DFT results

According to GGA-PBEsol, SnGeSeS3 (P1) (under uniaxial strain of -1.5% in the [001] direction, other dimensions fixed) has a mean distance to the nearest neighbour of 2.284 Å, a shortest distance from Sn to its first shell of neighbours of 2.419 Å and a longest distance from Sn to its first shell of neighbours of 2.537 Å. At the GGA-PBE level, Ge3Si2C7 (Cm) (+2.4% equibiaxial strain in (100), other strain components zero) shows a mean distance to the nearest neighbour of 1.737 Å, a shortest distance from Ge to its first shell of neighbours of 1.932 Å and a longest distance from Ge to its first shell of neighbours of 2.727 Å.